Calculated properties

formula & space group & theory & remark & formation energy from the elements [eV per atom] \\
\hline
monoclinic AsB4In2N5 & Cm & PET-MAD-S 1.6 (machine-learned potential) & doubtful: it includes the strain energy of another functional's geometry & -0.51 \\
TlAlPAs & P3m1 & DFT-PBE & - & -0.14 \\
orthorhombic GeSiTi & Pmc2_1 & DFT-PBE & doubtful: it includes the strain energy of another functional's geometry & -0.40 \\
cubic HfNbO6PbSr & F-43m & DFT-PBE & - & -2.64 \\
trigonal ordered In0.5Ga0.5P0.5As0.5 & P3m1 & RPBE+D3 & doubtful: it includes the strain energy of another functional's geometry & -0.29 \\
cubic Ni20P6PrSm2 & Fm-3m & DFT-PBE & - & -0.53 \\
Eu3Au8Sn4 & P63mc & PBE+U & - & -0.48 \\
trigonal C2NbSi & P3m1 & DFT (LDA) & doubtful: it includes the strain energy of another functional's geometry & 0.05 \\
orthorhombic Al2CoCu2 & Imm2 & DFT (r2SCAN) & doubtful: it includes the strain energy of another functional's geometry & -0.11 \\
monoclinic Nb3O8Ti & C2/m & rSCAN & doubtful: it includes the strain energy of another functional's geometry & -2.96 \\
orthorhombic CoSiTb & Pnma & DFT-PBE & - & -0.71 \\
orthorhombic Cd3SnTe4 & Imma & PET-OMAD-S (machine-learned potential) & - & -0.28 \\
orthorhombic ordered HfSi0.5Ge0.5 & Pmmm & DFT (LDA) & - & -0.55 \\
monoclinic Bi2Ge2SeTe4 & Cm & DFT (r2SCAN) & doubtful: it includes the strain energy of another functional's geometry & -0.09 \\
triclinic CrF5OV & P1 & PBE+U & - & -2.96 \\
tetragonal AgHf2 & I4/mmm & LAK & - & -0.02 \\